{"formula": "the reaction CHCHCHCHCHO* + O* → CHCHCHCHCO* + OH* on Rh(111)", "xc": "optB88-vdW//rev-vdW-DF2", "remark": "not checked against measurements", "reaction energy (each species adsorbed separately) [eV]": -0.10}
{"formula": "a-SiO2 in the dried state (surface concentration of free OH: 1.4/nm²) with Si sites that are strained and exposed", "case": "reaction GeCl4 → GeCl3* + Cl* (opening one of the surface's Si-O bonds), 1.45 nm² cell", "xc": "HSE06-D3(BJ)//r2SCAN+rVV10", "remark": "not checked against measurements; one patch of a glass that a learned potential made; the slab has a lower form", "reaction energy (from the separated reactants to the adsorbed products) [eV]": -1.09}